HSE06 on r²SCAN geometries gives a Ga atom (bonded to 4 O; 2.85 Å from the defect) at an O vacancy holding one H (charge +1; as H on metal; the missing O was bonded to 2 In and 1 Zn; nearest metals In at 2.1 Å, In at 2.1 Å, Zn at 2.3 Å, Ga at 2.9 Å and Zn at 3.1 Å) in amorphous InGaZnO4 (remark: such values missed their lab check; a learned potential made the glass; the structure isn't a minimum in HSE06) a ⁷¹Ga C_Q of -13.5 MHz.